{"formula": "triclinic ordered Rb0.5Li0.5SbO3", "sg": "P-1", "xc": "r2SCAN+rVV10", "density [g cm⁻³]": 5.21, "energy above the convex hull of competing phases [meV/atom]": 16, "E_coh per atom [eV/atom]": 4.35}
{"formula": "monoclinic Gd4O3N2", "sg": "Cm", "xc": "PBE", "cell volume per atom [Å³/atom]": 16.6}